Within r2SCAN meta-GGA, AlO$_{3}$Y in No. 167 is found to have a main component V$_{zz}$ of the EFG tensor at Y of 9.04 ×10²¹ V/m², an yttrium electric field gradient (EFG) asymmetry parameter of 0.00, a main component V$_{zz}$ of the EFG tensor at Al of 0.34 ×10²¹ V/m², an aluminum electric field gradient (EFG) asymmetry parameter of 0.00, a magnitude of the Al quadrupole coupling constant of 1.21 MHz and a frequency of the uppermost Al NQR line of 0.364 MHz.

Br$_{5}$Cs$_{2}$IRe in No. 107 was studied in r2SCAN+rVV10, where its main component V$_{zz}$ of the EFG tensor at Cs equals -1.11 ×10²¹ V/m², its cesium electric field gradient (EFG) asymmetry parameter equals 0.26, its magnitude of the Cs quadrupole coupling constant equals 0.092 MHz, its frequency of the uppermost Cs NQR line equals 0.020 MHz, its main component V$_{zz}$ of the EFG tensor at Re equals 1.16 ×10²¹ V/m² and its rhenium electric field gradient (EFG) asymmetry parameter equals 0.00.

GaLaPt in No. 62 was studied in r2SCAN meta-GGA, where its main component V$_{zz}$ of the EFG tensor at La equals 5.80 ×10²¹ V/m², its lanthanum electric field gradient (EFG) asymmetry parameter equals 0.49, its magnitude of the La quadrupole coupling constant equals 28.9 MHz, its frequency of the uppermost La NQR line equals 6.04 MHz, its main component V$_{zz}$ of the EFG tensor at Ga equals 4.72 ×10²¹ V/m² and its gallium electric field gradient (EFG) asymmetry parameter equals 0.59.

Na$_{4}$O$_{8}$Sc$_{3}$V in No. 166 was studied in r2SCAN+U, where its main component V$_{zz}$ of the EFG tensor at Sc equals 2.61 ×10²¹ V/m², its scandium electric field gradient (EFG) asymmetry parameter equals 0.02, its magnitude of the Sc quadrupole coupling constant equals 13.9 MHz, its frequency of the uppermost Sc NQR line equals 2.98 MHz, its main component V$_{zz}$ of the EFG tensor at V equals 8.08 ×10²¹ V/m² and its vanadium electric field gradient (EFG) asymmetry parameter equals 0.02.